Simulation summary

Calculations on the recoil ejection of Al from the surface of clean Al(111) surface after addition of 3.6 O/nm² (out-of-plane outward kick to Al, surface bonds 6 Al-Al and 2 Al-O, 0.61 Å below the highest atom, 0.83 nm² cell, T 0 K) with r2SCAN molecular dynamics (remark: not checked against measurements) yield an outward E_kin of Al after escape (estimate for 6.779 eV recoil) of 0.12 eV and an outward E_kin of Al after escape (estimate for 9.051 eV recoil) of 2.59 eV.

Calculations on substitutional iron on the titanium site in rutile TiO2 (space group P4_2/mnm, no. 136) (charge -1, spin 5/2, about D2h symmetry, nucleus: Ti with 6 O at 1.90 to 2.05 Å, 3.51 Å from the atom with the most spin, mean of 4 alike) with hybrid DFT (HSE06) yield a N↑ − N↓ in the atom's Voronoi cell of 0.011 electrons, a s-projected spin magnetization within the atom's PAW sphere of 0.001 electrons, a Np↑ − Np↓ in the atom's PAW sphere of 0.001 electrons and a Nd↑ − Nd↓ in the atom's PAW sphere of 0.011 electrons.

Calculations on an Mg_Al + O_N complex at the (10-10)-plane 180° domain wall in wurtzite AlN (inversion boundary IDB* with zigzag structure, defect charge state 0, located at (0.333, 0.667, 0) and (-0.333, 0.333, 0) of the paraelectric parent cell, periodic wall area 185 Å² per defect, wall moved without bending) with r2SCAN on r2SCAN+rVV10 geometries (remark: not checked against measurements) yield an overall energy barrier for the domain wall to pass the defect, easier direction of 6.232 eV, an overall DW propagation barrier across the defect site (harder direction) of 6.232 eV and a domain-wall motion barrier without the defect, for the same wall area of 6.017 eV.

Calculations on an O atom (bonded to 3 In; 3.13 Å from the defect) at interstitial H (charge +1; as a hydroxyl; nearest metals In at 2.6 Å, In at 2.7 Å, In at 3.1 Å, In at 3.3 Å and In at 3.4 Å) in amorphous-phase In2O3 with LAK on r2SCAN geometries (remark: such values missed their lab check; a learned potential made the glass; includes a lasting rearrangement of the glass) yield a ¹⁷O QCC (C_Q) of 3.31 MHz.

Calculations on CH4 on fluorinated α-Al2O3(0001) with a terminal F coverage of 5.1 nm⁻² and a bridging F coverage of 5.1 nm⁻² (0.73 intact molecules per nm²) with r2SCAN+rVV10 yield a surface distortion energy of 0.02 eV, an adsorbate preparation energy of 0.00 eV, an interaction energy between the distorted adsorbate and distorted surface of -0.17 eV, an adsorption energy contribution from nonlocal vdW correlation of -0.12 eV, a zero-point energy change upon adsorption (ΔZPE) of 0.04 eV and a maximum harmonic frequency of the adsorbate of 3167 cm⁻¹.

Calculations on Ta on Hf's site next to Y on Hf's site in HfO2 (space group Pca21) (charge +1, spin 1/2, about C1 symmetry, nucleus: Ta with 7 O at 1.92 to 2.25 Å, part of the defect, 4.84 Å from the atom with the most spin) with DD-PBE0 on HSE06 geometries (remark: the electron may be partly the host's own) yield a N↑ − N↓ in the atom's Voronoi cell of 0.000 electrons.

Calculations on the reaction O-Y(MeCp)2* + O3 → O-Y(MeCp)(MeCpO3)* (oxidant's insertion; following O-H* + Y(MeCp)3 → O-Y(MeCp)2* + MeCpH; the grafted Y is bonded to one O and one OH of the surface) on α-cristobalite SiO2(101) surface with a single-silanol density of 4.9 nm⁻² (cell cross-section 1.63 nm² parallel to the surface) with rev-vdW-DF2//r2SCAN+rVV10 (remark: not checked against measurements) yield a reaction energy relative to the separated reactants of -1.04 eV.

Calculations on As on Ga's site with added H near the interface of Al2O3 on As-terminated In0.5Ga0.5As(001) (distance from interface 1 5.5 Å, within In0.5Ga0.5As, upper (001) face ending in As and adjoining Al2O3) with hybrid DFT (HSE06) (remark: one site in one model; one charge is only metastable; the passivant doesn't stay bonded at the defect; this method missed its lab check) yield a thermodynamic charge transition level ε(+1/0) referenced to the In0.5Ga0.5As valence band maximum of 0.66 eV and a thermodynamic charge transition level ε(+1/-1) referenced to the In0.5Ga0.5As valence band maximum of 0.62 eV.

With r2SCAN+rVV10, we obtain for the band of the in-plane vibration of H bonded to three Ru (the higher in wavenumber of 2 such; one mode per cell) at the reacting site after the step NMe2* → MeN=CH2* + H* (earlier: NMe2 is adsorbed alone) on bare Ru(0001) surface (cell covering 1.0 square nanometres) (remark: such values missed their lab check in r2SCAN+rVV10; the product may have lower forms) an ω_harm of 866 cm⁻¹ and a harmonic frequency ω of the deuterated analog (D for H) of 614 cm⁻¹.

With optB88-vdW//rev-vdW-DF2, we obtain for chemisorbed atomic Cl adlayer on mixed Al/Cu-terminated θ-CuAl2(101) (1.41 nm² of surface per periodic cell) (remark: not checked against measurements) an E_f per adsorbate at 0.7 nm⁻² (average, referenced to Cl2(g)) of -2.45 eV, an E_f per adsorbate at 2.8 nm⁻² (average, referenced to Cl2(g)) of -2.42 eV, an E_f per adsorbate at 4.3 nm⁻² (average, referenced to Cl2(g)) of -2.40 eV and an E_f per adsorbate at 5.7 nm⁻² (average, referenced to Cl2(g)) of -2.34 eV.

Calculations on a Ta atom (in C10H31N5Ta; bonded to 5 N, and to O of the surface) of reacted Ta(NMe2)5 (turned into C10H31N5Ta (with H from the slab, on O)) on hydroxylated monoclinic ZrO2(-111) surface (4.5 bridging OH/nm²) (surface coverage 0.75 nm⁻²) with r2SCAN ΔSCF on r2SCAN+rVV10 geometries (remark: its lab check passed, but had no case like this; its calibration, in a metal, may not carry over; other products may be lower; less sure for a transition metal in a compound) yield a Ta 4f7/2 BE (vs. E_vac of the adsorbate-free surface, one-point calibration to experiment) of 29.51 eV.

Calculations on C on Si's site next to P on Si's site in 4H-SiC (space group P63mc) (4H polytype, charge 0, spin 1/2, on the quasi-cubic site of Si and the quasi-cubic site of Si, about C1 symmetry, nucleus: P with 4 C at 1.71 to 1.84 Å, part of the defect, 3.53 Å from the atom with the most spin) with PBEsol on HSE06 geometries (remark: this charge is never the stable one; the isotropic part lacks core polarization; in a test radical the isotropic part was over 25% off the all-electron value) yield an A_iso(³¹P) of -6.93 MHz and a ³¹P anisotropic hyperfine coupling constant b (A∥ = a + 2b) of -0.49 MHz.